formula  symmetry  case  functional  change in the relaxation volume on pairing [Å³]  largest displacement of a host atom [Å]  Bader charge of N [e]  shortest N-Ru distance [Å]  Bader charge of O [e]  shortest O-Ru distance [Å]
Ru  No. 194  N-O interstitial pair, supercell of 96 sites, pair distance 2.23 Å, 1 shared host neighbour, N with 4 and O with 4 neighbouring Ru  r2SCAN meta-GGA  1.2  0.35  -0.99  1.84  -0.95  1.85